DFT results

According to HSE06, Cd3MgSeTe3 in P3m1, No. 156 has a ΔH_f of -0.7 eV/atom.